Simulation summary

Q: What does HSE06+D3(BJ) give for C6H6N2O2Te in No. 2 (under 2 GPa)?
A: The computed minimum direct band gap is 2.893 eV.

Task: estimate the HSE06 result for MgHfNi4 in No. 216.
Answer: electronic density of states near the Fermi level (within about 0.2 eV) 0.501 states/eV per atom, isotropic shear modulus μ (Hill approximation) 70.39 GPa, Young's modulus (Voigt–Reuss–Hill average) 184.9 GPa, elastic constant C11 236.1 GPa, elastic constant C12 130.0 GPa and elastic constant C44 85.10 GPa

Q: What does PBEsol give for CrRh6Pt in P4/mmm?
A: The unit-cell edge length a is 3.773 angstrom, the lattice parameter c is 7.553 angstrom, the theoretical density is 13.35 g/cm³ and the average nearest-neighbor distance is 2.631 angstrom.

Task: estimate the r2SCAN result for SbNO2Cl6 in No. 65 (remark: doubtful).
Answer: hole effective mass (harmonic mean over directions) 1.679 m_0

Task: estimate the r2SCAN result for Ba4Zr3O10 in No. 139.
Answer: mean atomic volume 16 Å³/atom

Task: estimate the r2SCAN result for Mg2WMoN4 in P-6m2.
Answer: mean atomic volume 10 Å³/atom

Task: estimate the HSE06+D3 result for decane in No. 2 (under 1.5 GPa) (remark: doubtful).
Answer: hole effective mass (harmonic mean over directions) 2.103 m_0

Task: estimate the PBEsol result for VGa2 in No. 180.
Answer: formation energy -0.1 eV per atom

Task: estimate the PET-OMat-S (machine-learned potential) result for TiMoSi2C4 in No. 156 (remark: without LO-TO splitting).
Answer: top zone-centre optical mode 828 cm⁻¹

Task: estimate the r2SCAN result for Ge4STe3 in R3m (+0.5% biaxial strain in the (0001) plane).
Answer: mean atomic volume 27 Å³/atom

Q: What does r2SCAN give for Zn5SSe3Te in No. 160?
A: The mean atomic volume is 19 Å³/atom.

Q: What does HSE06 give for BaSr4Ca4 in No. 139?
A: The formation energy is 0.0 eV per atom.

Q: What does PET-OMat-S (machine-learned potential) give for HfRu5Al4 in No. 123 (under 5 GPa)?
A: The mean atomic volume is 14 Å³/atom.

Q: What does MACE-MPA-0 (machine-learned potential) give for YLuLa2O6 in P-3m1?
A: The bulk elastic modulus is 111 GPa.

Task: estimate the r2SCAN result for MgSc2Ge2 in No. 127.
Answer: formation energy -0.8 eV per atom

Q: What does r2SCAN give for Hg3HfSe2Br6 in No. 14 (shear strain of +1.12% between the [100] and [010] directions)?
A: The me* is 0.48 m_0.